First-principles data

crystal, case, theory, remark, Fermi energy relative to the Si VBM at which charge states 0 and -1 are equally stable [eV]
regular Si-Si bond with added N near the interface of nitrided SiO2 on Si(001), 1.2 Å from interface 1 on the Si side, DFT (r2SCAN), one site in one model; the same calculation in HSE06 missed its lab check, 0.19